DFT results

Calculations on the reaction SiMe2(NMe2)2 → SiMe2(NMe2)* + NMe2* (SiMe2(NMe2)2 = bis(dimethylamino)dimethylsilane) on clean copper (111) surface (0.88 nm² cell) with rev-vdW-DF2//r2SCAN+rVV10 (remark: not checked against measurements) yield a reaction energy before product desorption, relative to the separated reactants of -0.02 eV.